formula; symmetry; theory; directional harmonic mean hole mass ⟨1/mh*⟩⁻¹ [m0]
ordered Ti0.5Hf0.5O2; Cmmm; GLLB-SC; 2.415